Calculated properties

Br3F (Cmc21, No. 36) (at 2 GPa) was studied in optPBE-vdW, where its harmonic mean of the directional hole effective masses equals 1.810 m_e.
Within PBEsol, MnZr5Sb3 (P63/mcm, No. 193) (ferromagnetic) is found to have an atomic volume of 20.2 Å³ per atom.